DFT results

AlHf₆Ge₁₃O₃₈(AsO₄) (P-1)
functional: r²SCAN
theoretical density: 5.36 g/cc
ΔE vs. competing phases: 77 meV atom⁻¹
energy of cohesion: 5.74 eV atom⁻¹

AgCd2AlSe4 (I-42m), As on Se's site
functional: r²SCAN+rVV10, against HSE06's band edges
distance of the deepest charge transition level from the closer band edge: 0.84 eV
defect acceptor level above the valence band edge: 1.02 eV
classical barrier for nonradiative carrier capture: 0.39 eV
acceptor-related emission peak energy: 0.60 eV

LiZn2AlS4 (Pc)
functional: HSE06
calculated energy gap: 4.19 eV

Rb₂ZrTi₂O₇ (P2₁/m)
functional: r²SCAN
calculated minimum direct band gap: 3.58 eV
bandgap calculated with spin–orbit coupling (SOC): 3.49 eV

antiperovskite Ca₃BiN (Pm-3m)
functional: HSE06
calculated minimum direct band gap: 1.05 eV
bandgap calculated with spin–orbit coupling (SOC): 0.63 eV

RuTeSe (P2₁3)
functional: G0W0 from r²SCAN (with r²SCAN's spin-orbit coupling added)
calculated minimum direct band gap (G0W0+SOC): 0.68 eV
calculated direct QP gap minus fundamental QP gap (G_0W_0, SOC included): 0.17 eV

beta-BaZn₂As₂ (I4/mmm), (0 0 1)-oriented surface
functional: r²SCAN
surface energy γ: 0.53 J/m2

magnesium orthotitanate (P4₁22)
functional: r²SCAN
electronic contribution to the dielectric constant from r2SCAN: 3.79

Ba₂(O₂)(OH)₂ (P2₁/c)
functional: HSE06
calculated minimum direct band gap: 4.83 eV

Cs₂MgI₂Br₂ (I4/mmm)
functional: HSE06
calculated minimum direct band gap: 4.36 eV

Ruddlesden–Popper Cs₂SnI₂Cl₂, (1 1 0)-oriented surface
functional: r²SCAN+rVV10
surface energy γ: 0.15 J/m2

Bi7As9O24 (P1)
functional: HSE06
calculated energy gap: 3.91 eV

KAl(CN₂)₂ (P-4n2), (2 1 0)-oriented surface
functional: r²SCAN
surface energy γ: 0.62 J/m2

Mg₃In₄N₆ (P-3m1)
functional: r²SCAN
theoretical density: 5.65 g/cc
ΔE vs. competing phases: 75 meV atom⁻¹
energy of cohesion: 3.68 eV atom⁻¹

NdNi2Si2 (I4/mmm)
functional: r²SCAN
theoretical density: 6.76 g/cc
ΔE vs. competing phases: -50 meV atom⁻¹
N(EF): 0.61 per eV per atom

LaAgTa₂O₇ (P4₁22)
functional: r²SCAN
modulus of rigidity (G): 91 GPa
Young's modulus: 234 GPa